DFT results

* In6AsP2Sb3 (P31m): DFT-PBE heat of formation -0.13 eV/atom
* NiTe$_{2}$ (C2/m, monoclinic), substitutional cobalt impurity at the nickel site (CoNi), -0.75% (10$\bar{1}$0) epitaxial strain, dopant fraction 1/8: rev-vdW-DF2 substitution energy E$_{sub}$ 0.00 eV
* SSe$_{7}$W$_{4}$ (P3m1, trigonal), neutral selenium vacancy (VSe) (site 6 of 7), supercell of 36 atoms: HSE06@PBE calculated E$_{LUMO}$ − E$_{HOMO}$ 0.772 eV
* HfSi$_{4}$Ti$_{2}$Zr (P$\bar{1}$, triclinic), substitutional gallium impurity at the silicon site (GaSi) (next to 1 Hf, 2 Si, 4 Ti and 2 Zr), site fraction 1/16: PET-OMat-S (machine-learned potential) substitution energy E$_{sub}$ 0.46 eV
* rocksalt PSc(110) surface (Fm$\bar{3}$m, cubic), 11.3 Å thin film: DFT (LDA) (remark: doubtful: it includes the strain energy of another functional's geometry) surface formation energy 1.82 J m-2
* ClGaTe (Pnnm, orthorhombic), ultrathin sheet, 1L: PBE+D3(BJ) ionization potential 6.56 eV
* BiSbSe$_{2}$Te, ultrathin sheet: PBE+D3 conduction band minimum below the vacuum level 4.66 eV
* In$_{3}$N$_{4}$Y (Pm$\bar{3}$m, cubic): DFT-r2SCAN V/N 13.2 A^3/atom
* Na2Te (Fm-3m), (111) surface, 12.3 Å film: PBE0@PBE calculated band gap 3.71 eV
* tetragonal Fe₂RbAs₂ (I4/mmm, no. 139), K substituting for Rb, 1 out of 5: SevenNet-l3i5 (machine-learned potential) substitution energy E$_{sub}$ -0.04 eV
* rocksalt SbSn(110) surface (Fm$\bar{3}$m, cubic), 12.9 Å thin film: DFT-PBE (remark: doubtful: it includes the strain energy of another functional's geometry) surface formation energy 0.29 J m-2
* Ge$_{2}$Si$_{2}$TiZr(100) surface (C2, monoclinic), 4.4 Å thin film: rSCAN density of electronic states g(E) within roughly 0.2 eV on either side of the Fermi level 0.387 states/eV per atom
* BC8 C(001) surface, film thickness: 4.5 Å, termination: H: rSCAN calculated band gap 3.21 eV; vs lab value: bulk C (phase not stated): band gap 5.47 eV (300 K)
* SiGe11 (P3m1), Tl substituting for Si, 1 in 4: r2SCAN+rVV10 (remark: doubtful: it includes the strain energy of another functional's geometry) substitution energy E$_{sub}$ 1.32 eV
* BiITe (P3m1, trigonal), ultrathin sheet, 1L: revPBE+D3(BJ) (remark: doubtful) ionization potential 5.40 eV
* MoN$_{3}$WZr (Cmc2$_{1}$, orthorhombic): PET-MAD-S 1.6 (machine-learned potential) arithmetic mean of the Voigt and Reuss shear moduli 149.3 GPa, Hill-averaged Young's modulus 378.7 GPa, frequency of the highest optical mode at Γ in the computed cell 554.1 cm⁻¹, ZrMo$_{2}$N$_{3}$–ZrW$_{2}$N$_{3}$ mixing energy (Cmc21 endmembers as reference) 1.556 meV atom⁻¹, Poisson's ratio (Voigt–Reuss–Hill average) 0.268, polycrystalline longitudinal sound velocity 6.680 km s⁻¹
* Pt2Al3 (P-3m1), Cd substituting for Al (11-fold site), under -0.8% of biaxial strain in the (0001) plane, 1 in 27: DFT-r2SCAN (remark: doubtful: it includes the strain energy of another functional's geometry) substitution energy E$_{sub}$ 1.49 eV
* orthorhombic GeNi(100) surface (Pnma, orthorhombic), 8.1 Å thin film: DFT-PBE surface formation energy 1.68 J m-2
* Ca$_{2}$Sn (P6$_{3}$/mmc, hexagonal): DFT-PBEsol (remark: doubtful: it includes the strain energy of another functional's geometry) heat of formation -0.68 eV/atom
* GeS$_{4}$Se$_{4}$Sn$_{3}$ (P3m1, trigonal), ultrathin sheet, 1L: PBE+D3(BJ) cleaving energy 0.35 J m-2
* GaAlIn₂O₆ (R3, no. 146): MACE-MPA-0 (machine-learned potential) arithmetic mean of the Voigt and Reuss shear moduli 81.32 GPa, Hill-averaged Young's modulus 210.1 GPa, frequency of the highest optical mode at Γ in the computed cell 628.1 cm⁻¹, InAlO$_{3}$–InGaO$_{3}$ mixing energy (R3c endmembers as reference) 2.117 meV atom⁻¹, Poisson's ratio (Voigt–Reuss–Hill average) 0.291, polycrystalline longitudinal sound velocity 6.582 km s⁻¹
* LuO$_{6}$Y$_{3}$ (R3, rhombohedral): HSE06@PBE calculated largest E$_{g}$ near the Fermi energy 6.263 eV, calculated E$_{LUMO}$ − E$_{HOMO}$ 6.263 eV
* MgO$_{4}$Zn$_{3}$ (Pm$\bar{3}$m, cubic), neutral magnesium-on-zinc antisite defect (MgZn), supercell of 32 atoms: DFT-r2SCAN average nearest-neighbor outward relaxation at the defect site -0.025 angstrom, maximum host-atom displacement Δr$_{max}$ 0.026 angstrom
* Al(001) surface (Fm$\bar{3}$m, cubic), 10.0 Å thin film: DFT (LDA) surface formation energy 1.13 J m-2; vs lab value: Al (Fm-3m): mean surface energy 1.14 J/m² (in ultra high vacuum or helium)